compound & space group & case & functional & result & experimental value \\
\hline
Ga₄Al₄P₇As & P3m1 & -1% uniaxial strain parallel to [0001] & GLLB-SC & orientationally averaged effective hole mass (harmonic average) 0.320 m_0 & - \\
Hf₂N & P4₂/mnm & pressure: 16 GPa & r2SCAN & near-Fermi-level density of states (DOS, window half-width ≈ 0.2 eV) 0.375 states/eV per atom & - \\
SnTiSe₄ & P-3m1 & - & LDA & near-Fermi-level density of states (DOS, window half-width ≈ 0.2 eV) 0.192 states/eV per atom; isotropic shear modulus μ (Hill approximation) 25.50 GPa; Hill-averaged Young's modulus 65.62 GPa; stiffness matrix element C11 121.4 GPa; stiffness matrix element C12 33.75 GPa; stiffness matrix element C13 27.23 GPa & - \\
YBiCr2O6 & R3 & +3.6% biaxial strain in the (0001) plane & PBE & average volume per atom 13 Å³ per atom & - \\
ordered Sn₀.₇₅Ge₀.₂₅O & P2₁ & -3% equibiaxial strain in (010) & rev-vdW-DF2 & unit-cell parameter a 3.748 Å; b-axis length 11.83 Å; unit-cell parameter c 6.218 Å; mass density 5.935 g/cm3; nearest-neighbor distance averaged over all atoms 2.040 Å; minimum first-shell distance around Ge 1.926 Å & - \\
Nb₃W₄Mo & Cmm2 & +2% equibiaxial strain in (001) & PBE & near-Fermi-level density of states (DOS, window half-width ≈ 0.2 eV) 0.642 states/eV per atom; energy relative to the unstrained structure 14.92 meV atom⁻¹; direction-averaged in-plane stress σip (positive for tension) 6.932 GPa & - \\
La2MnCoO6 & R-3 & - & PET-OMat-S (machine-learned potential) & average volume per atom 12 Å³ per atom & - \\
tetragonal Mo2B & I4/mcm & - & r2SCAN & formation enthalpy -0.3 eV atom⁻¹ & formation enthalpy = -106.8 kJ/mol (tetragonal) \\